Calculated properties

When InCl in Cmcm is calculated with r²SCAN, the electron density-of-states effective mass is 0.50 m₀, the electron effective mass along the lightest direction (r2SCAN) is 0.19 m₀, the electron effective mass in the heaviest direction is 0.40 m₀, the interband spacing to the next-higher band at the electron band edge is 1.38 eV, the DOS effective mass md* for holes is 0.73 m₀ and the effective hole mass mh* along the direction of smallest mass is 0.21 m₀.

We ran r²SCAN on Cu₂OF₂ in Ibam and found that its mean atomic volume is 11.0 Å^3/atom.

When the calcium mercury chloride CaHgCl₄ in P2₁/c is calculated with r²SCAN, the pressure coefficient of the mean refractive index is 48.85 10⁻³ per GPa, the max. AOFM for longitudinal acoustic waves is 118.35 10⁻¹⁵ s³/kg and the maximum Brillouin figure of merit n⁷p²/(ρv) is 1005.6 10⁻⁹ m² s/kg.

We ran r2SCAN+rVV10 on 6H-PbI2 in P3m1 and found that its frequency of the lowest-lying optical mode is 13 cm-1 and its maximum vibrational wavenumber is 127 cm-1.

When ZrO(OH)₂·6H₂O in P2/m is calculated with r2SCAN+rVV10, the D_calc is 1.99 g/cm³, the E_hull (compound itself excluded from the hull) is 54 meV/atom and the cohesive energy of the solid is 4.04 eV/atom.

When HgMoO₄ (mercuric molybdate) in C2/c is calculated with G0W0 with spin-orbit coupling, the theoretical E_gap is 3.94 eV.

When the yttrium titanium niobium oxide YTiNbO₆ in Cm is calculated with r²SCAN, the magnetic moment is 0.00 μB/atom.

When Mn3GeS4 in Pm-3m is calculated with r²SCAN, the electron density-of-states effective mass is 0.68 m₀, the m*e along the lightest axis is 0.21 m₀, the electron effective mass in the heaviest direction is 0.21 m₀, the interband spacing to the next-higher band at the electron band edge is 0.01 eV, the DOS effective mass md* for holes is 0.08 m₀ and the effective hole mass mh* along the direction of smallest mass is 0.09 m₀.

We ran HSE06 on Ba₆P₂NCl₃ in C2/m and found that its theoretical E_gap is 1.79 eV.

When Na2AuH6 in Fm-3m is calculated with r²SCAN, the D_calc is 4.37 g/cm³, the E_hull (compound itself excluded from the hull) is 138 meV/atom, the cohesive energy of the solid is 2.21 eV/atom and the DOS at the Fermi level is 0.13 per eV per atom.

We ran anisotropic Eliashberg theory in PBEsol on intermetallic Hf₄PtAg in P4/mmm and found that its Tc (aniso. Eliashberg) is 0.4 K.

We ran PBE on intermetallic NbW₂Al₈ in C2/m and found that its formation energy from the elements is -0.23 eV/atom.

We ran PBEsol on the hafnium gallium antimonide Hf₂GaSb₃ in P4̄m2 and found that its formation energy from the elements is -0.52 eV/atom.

When the sodium mercury tin telluride Na₂HgSnTe₄ in I4̄ is calculated with r2SCAN+rVV10, the formation energy from the elements is -0.51 eV/atom.

We ran r²SCAN on the radium actinium tantalum oxide Ra₂AcTaO₆ in C2/m and found that its theoretical direct gap Eg^dir is 4.14 eV.

When ZnAlSbTe in Cm is calculated with r²SCAN, the formation energy from the elements is -0.39 eV/atom.

When LiSrAuBiAs in P4/nmm is calculated with PBEsol, the electrical resistivity of a square nanowire 8 nm wide at 300 K is 47.6 micro-ohm cm.

We ran LDA on AgSnSb3Te3 in R3m and found that its magnetic moment is 0.00 μB/atom.

We ran r2SCAN+rVV10 on the rubidium lithium zinc selenide RbLiZnSe₂ in P3m1 and found that its mean atomic volume is 24.5 Å^3/atom.

We ran HSE06 on the cadmium beryllium oxide Cd₂BeO₃ in Cmc2₁ and found that its theoretical direct gap Eg^dir is 2.40 eV, its D_calc is 6.47 g/cm³ and its E_hull (compound itself excluded from the hull) is 60 meV/atom.

We ran r2SCAN+rVV10 on the magnesium zinc tantalum oxide Mg₅Zn₃Ta₄O₁₈ in P3 (spin-paired calculation) and found that its mean atomic volume is 10.7 Å^3/atom.

When Ba(N₃)₂ (barium diazide) in R3̄m is calculated with HSE06, the formation energy from the elements is -0.05 eV/atom. In experiments on Ba(N3)2 (P21/m), the formation enthalpy is -5.3 kcal/mol.

We ran r²SCAN on the cesium niobium sulfide CsNb₃S₆ in P6̄2m (remark: the magnetic order is undecided) and found that its magnetic moment is 0.07 μB/atom.

When intermetallic YGa in Cmcm is calculated with r²SCAN, the α_sol (flat surface) is 52 %, the localised surface plasmon Q factor (−ε1/ε2) for 555 nm light is 0.00, the reflectivity at 555 nm is 47 %, the visible light transmittance of a film 10 nm thick is 35 % and the polarised reflectance contrast ΔR at 555 nm is 12 points.